Computed values

Calculations on an O atom (bonded to C, and to Zr of the surface) of intact adsorbed benzaldehyde on hydroxylated m-ZrO₂(1̄11) slab with 4.5 bridge-bonded OH per nm² of surface (surface coverage 0.75 nm⁻²) with HSE06 ΔSCF on r²SCAN+rVV10 geometries (remark: its lab check passed, but had no case like this; a bond of the surface opens) yield an O 1s binding energy (referenced to the vacuum level of the adsorbate-free surface, calibrated to one measured line) of 535.39 eV and a binding energy offset of the oxygen 1s photoemission peak from the substrate's own peak of 0.76 eV.
With r2SCAN, we obtain for a Zn atom (bonded to 5 O; to 4 O without the defect; 3.97 Å from the defect) at an O vacancy (charge +2; the missing O was bonded to 2 In and 2 Zn; nearest metals Zn at 2.3 Å, Zn at 2.4 Å, In at 2.4 Å, In at 2.7 Å and Zn at 2.9 Å) in amorphous In-Zn oxide (In:Zn = 1:5) (remark: such values missed their lab check; a learned potential made the glass) a ⁶⁷Zn quadrupolar coupling constant C_Q of 30.2 MHz and an asymmetry parameter η of the electric field gradient tensor of 0.43.
With r2SCAN, we obtain for interstitial carbon diffusion in tantalum nitride Ta₄N₅ (#87) (on the way C takes a site of N and pushes that atom out, at the highest saddle for diffusion along [001], C next to 1 N) a closest C-N contact of 1.37 Å, a separation of the carbon atom from the closest ideal C-neighboring nitrogen lattice site of 1.40 Å and a jump length of C of 0.71 Å.
Calculations on the surface reaction SiH₃SiHSiH₃_ads → SiH₃SiH_ads + SiH₃_ads at the Si/Ti-terminated (0001) surface of Ti₅Si₃ with r²SCAN+rVV10//rev-vdW-DF2 (remark: the same calculation in rev-vdW-DF2 missed its lab check; run without spin, with rev-vdW-DF2's change with spin added; the program warned about an electronic state; the barrier may be far too high, as the top wasn't joined to the reactant; no saddle, as the path falls straight to the products) yield a maximum energy along the proposed reaction path, relative to the adsorbed reactant of 0.43 eV.
With DD-r²SCAN, we obtain for Ge_Zn in zinc selenide ZnSe (minimum-energy configuration at every charge state) (remark: not checked against measurements) a defect relaxation volume in charge state +1 at E_F = E_VBM of 11.7 Å3, a defect relaxation volume in charge state +1 at E_F = E_CBM of 22.9 Å3, a strain derivative of the defect formation energy, dE_f/dε, for biaxial tension in the (001) plane, q = +1, E_F at the VBM of -40 meV/% and a strain derivative of the defect formation energy under uniaxial tension along [110], charge state +1, Fermi level at the VBM of -20 meV/%.
With rev-vdW-DF2 with HSE06 band edges, we obtain for Ptᵢ in wurtzite CdSe (#186) (Δμ_i = 0 for all elements, relative to the elemental phases) (remark: a lower state may be missing; not checked against measurements) a midgap formation energy of 1.79 eV and a most stable charge state with the Fermi level at midgap of 0.00 e.
Calculations on lithium diffusing by the vacancy mechanism in nickel silicide Ni₃Si (#221) (on the Ni sublattice, in a pair with one Ni vacancy) with r2SCAN (remark: this method missed its lab check; an upper bound) yield a diffusion activation energy at constant vacancy concentration of 1.02 eV.
With RPBE//rev-vdW-DF2, we obtain for the reaction MoBr₄* + H* → MoBr₃* + HBr* on Si-terminated tetragonal MoSi₂(112) precovered with 7.3 H per nm² (surface cell area 1.24 nm²) (remark: the layer rearranges into a higher form than its reference, and a lower one may exist; only an estimate, as no saddle converged; the clean surface's value is doubtful) a ΔE_TS relative to the clean surface (gas-phase reference for both) of 2.03 eV.
Calculations on the recoil ejection of Mo from the surface of clean Mo(100) surface after addition of 7.6 S/nm² (Mo launched straight out along the surface normal, E_recoil = 8.432 eV, 9×Mo-Mo + 4×Mo-S bonds, 1.25 Å under the highest atom, A = 0.79 nm², T = 0 K, one run) with r²SCAN molecular dynamics yield a ΔE_pot(t = 14.14 fs) of 0.99 eV, a ΔE_pot(t = 26.44 fs) of 2.45 eV, a ΔE_pot(t = 43.42 fs) of 3.25 eV, a ΔE_pot(t = 62.4 fs) of 4.55 eV, a ΔE_pot(t = 80.4 fs) of 5.44 eV and a ΔE_pot(t = 105.36 fs) of 5.84 eV.
Calculations on Pt_Ga in gallium aluminum nitride GaAl₇N₈ (#8) (ordered phase of the alloy, optimal growth conditions for incorporation, chemical potentials of -1.36 eV (Pt) and -0.27 eV (Ga) relative to their elemental references) with r²SCAN with HSE06 band edges (remark: not checked against measurements) yield a charge-state +2 formation energy (E_F at the VB maximum) of 4.46 eV, a charge-state +1 formation energy (E_F at the VB maximum) of 5.24 eV, a charge-state 0 formation energy (E_F at the VB maximum) of 6.96 eV, a charge-state -1 formation energy (E_F at the VB maximum) of 9.94 eV, a charge-state -2 formation energy (E_F at the VB maximum) of 13.60 eV and a midgap formation energy of 6.96 eV.
Calculations on Th diffusion along the coherent interface of Ir(111) with Ru(0001) (matched at 1:1 surface cells, rotated by 0°, Ru strained by 0.5% and 0.5%) with r2SCAN (remark: this method missed its lab check; an idealized interface) yield an activation energy for diffusion along [1̄01] (including any defect formation energy) of 3.05 eV, an activation energy for diffusion along [12̄1] (including any defect formation energy) of 3.05 eV, a change in diffusion activation energy from bulk to boundary (direction of lowest activation energy) of 0.05 eV and a minimum Q_gb plus segregation energy, relative to lattice diffusion of 0.06 eV.
With r2SCAN, we obtain for the (1 1 1) surface plane of strontium titanium oxide SrTiO₃ (#221) (cubic perovskite structure, 15.8 Å slab, relaxed in the 1×1 cell, a cut that shares one atomic plane's atoms between the two sides, with O outermost on one side and Sr and O on the other, on the side cut with Sr and O outermost, for the Sr atom 0.24 Å below the outermost atom) (remark: in r2SCAN the structure is unstable, or nearly so, even before it's strained; may depend on the slab's thickness) an outward displacement from the ideal bulk position of -0.01 Å, an in-plane displacement from the bulk position of 0.39 Å, a Bader charge of 1.63 e and a closest Sr-O contact of 2.302 Å.
With r²SCAN+rVV10, we obtain for the etch step (*O)SiF3 + Cl(g) → *O• + SiClF3(g) (Cl• breaking the last Si-O back bond, from the Si side; once the site has reacted with 1 HF) on α-quartz SiO2(0001) with 9.7 F per nm² (1.44 nm² cell) (remark: not checked against measurements; without the halogen atom's spin-orbit coupling) an E_ads of the reactant prior to reaction (more negative = stronger binding) of -0.19 eV, an E_rxn, isolated reactants to isolated products of 1.35 eV and a final-state energy before desorption, relative to the separated reactants of 0.85 eV.
With HSE06-D3(BJ)//r²SCAN+rVV10, we obtain for the etch step *HfBr + HBr(g) → *HfBr-Br + H (on 1 O), where Br is shared with Hf (HBr splitting its H-Br bond; once the site has reacted with 1 HBr) on clean monoclinic HfO₂(1̄11) surface (1.31 nm² surface cell) (remark: not checked against measurements) an E_ads of the reactant prior to reaction (more negative = stronger binding) of -0.81 eV.
Calculations on the aqueous GeH₂(SiH₃)-SiH₃ + OH⁻ reaction (Ge–Si cleavage, SiGe cluster model) (4 additional explicit water molecules, 1 M etchant, associative pathway, not the lowest path found) with LC-ωPBE-D3(BJ)/SMD//B3LYP-D4 (remark: this method missed its lab check; ωB97M-V's barriers for Ge and SiGe are far above those from measured etch rates) yield a ΔG‡ at 25 °C (maximum rise in G from the reactants or any prior minimum) of 129.9 kJ/mol.
With LAK with a full core hole on r²SCAN geometries, we obtain for an O atom (of a hydroxyl; neighbours Ga at 1.88 Å (which has 4 O), In at 2.18 Å (6 O); H at 0.969 Å; 0.97 Å from the defect) at interstitial H (charge +1; as a hydroxyl; nearest metals Ga at 2.4 Å, In at 2.6 Å, Zn at 2.7 Å, Ga at 2.9 Å and Zn at 3.4 Å) in a-InGaZnO₄ at a low density of 5.24 g/cm³ (1 eV smearing, energy calibration from the experimental ZnO peak position) (remark: not checked against measurements; a learned potential made the glass) an O K-edge absorption cross section at the 1st of 3 peaks of 1.78 Mb, an O K-edge XANES peak height (absolute cross section, 2nd of 3 peaks) of 0.81 Mb and a σ_peak (O K-edge XAS, peak 3 of 3) of 0.52 Mb.